Computed values

Calculations on Hf₃Pb₂CN in P2₁/m, No. 11 with r2SCAN yield a formation energy from the elements of -0.90 eV/atom.

Calculations on the (112̄1) VMnP surface in P6̄2m, No. 189 with r²SCAN+rVV10 yield a surface energy γ of 1.95 J/m².